{"formula": "wurtzite AlN", "sg": "P63mc", "case": "Mg on Al's site next to Ti on Al's site, charge -1, spin 1/2, about Cs symmetry, nucleus: Al with 4 N at 1.87 to 1.91 Å, 3.18 Å from the atom with the most spin, mean of 2 alike", "xc": "HSE", "remark": "the isotropic part lacks core polarization", "smallest-magnitude principal component of A(²⁷Al) [MHz]": 7.95, "²⁷Al principal hyperfine constant A_ii (middle in magnitude) [MHz]": 8.96, "²⁷Al principal hyperfine constant A_ii (largest in magnitude) [MHz]": 11.3}